| Crystal | Symmetry | System | Theory | Energy of the cheapest swap of As and In [eV] |
|---|---|---|---|---|
| rhombohedral HgIn<sub>4</sub>As<sub>4</sub>Se | R3m, #160 | elements: As and In | r2SCAN meta-GGA | 2.47 |
| orthorhombic InAsTe | Pnma, #62 | elements: As and In | r2SCAN meta-GGA | 1.37 |